First-principles data

According to HSE06 (relaxed in HSE06), interstitial molecular O₂ in amorphous indium zinc oxide (In:Zn = 1:3) (site: beside a void, form at q = 0: triplet O₂, metal bonds: none on the first O, Zn at 2.30 Å on the second O) (remark: a learned potential made the glass; not checked against measurements, and a related check on crystals missed; one site in one model) has a U_eff of 0.23 eV.